First-principles data

magnesium zinc tin oxide (MgZnSn4O10) (Amm2), biaxially strained by +1% in the (001) plane by PET-OMat-S (machine-learned potential) => average volume per atom 13.8 Å³/atom
InGaTeSe (P2/m), -1.6% uniaxial strain along [001] by r²SCAN => near-Fermi-level density of states (DOS, window half-width ≈ 0.4 eV) 0.349 states/eV per atom, E_strained − E_unstrained 0.967 meV per atom, applied uniaxial stress (σ > 0 for tension) -0.655 GPa
intermetallic Fe2CoNi (P4/mmm) by LDA => near-Fermi-level density of states (DOS, window half-width ≈ 0.2 eV) 1.262 states/eV per atom, mean magnitude of the group velocity on the Fermi surface 2.283 10⁵ m/s, spin polarisation near the Fermi level -75.97 %, highest spin moment of any atom 2.653 μ_B
barium titanium tin oxide (Ba2TiSnO6) (Fm-3m), pressure: 9 GPa by PBEsol => calculated E_g (direct) 3.327 eV
GePbCSn (P3m1), +3% biaxial strain in the (0001) plane by PBE => near-Fermi-level density of states (DOS, window half-width ≈ 0.2 eV) 0.229 states/eV per atom
Cu3Au-type Ir3Nb by MACE-MPA-0 (machine-learned potential) => formation enthalpy -0.59 eV atom⁻¹
intermetallic PdNi3 (Pmmm) by PBEsol => average volume per atom 11.6 Å³/atom
GeHfNb2O8 (Pmm2) by r²SCAN+rVV10 => near-Fermi-level density of states (DOS, window half-width ≈ 0.4 eV) 0.417 states/eV per atom